First-principles data

Q: What does optB88-vdW give for TiMoCN [P-3m1, No. 164]?
A: The volume is 10.3 A^3/atom.

Task: estimate the PBEsol+D3(BJ) result for ordered Ca3In0.5Ga0.5O [Fm-3m, No. 225] (under an applied pressure of 1 GPa).
Answer: volume 20.7 A^3/atom

Task: estimate the r2SCAN+rVV10 result for Sr2SCl2 [P-3m1, No. 164].
Answer: volume 28.1 A^3/atom

Task: estimate the SevenNet-l3i5 (machine-learned potential) result for YScCuIn [F-43m].
Answer: volume 22.5 A^3/atom